DFT results

Q: What does DD-PBE0 give for H interstitial in 3:1:2 (In:Hf:Zn) amorphous In-Hf-Zn oxide (Fermi level at the conduction band edge, relative to ½H2) (remark: a learned potential made the glass; not checked against measurements)?
A: The site-to-site variation (standard deviation) of ΔHf for the defect with charge +1 is 0.27 eV and the site-to-site standard deviation of the defect formation energy (q = -1, hydride only for q = -1) is 0.34 eV.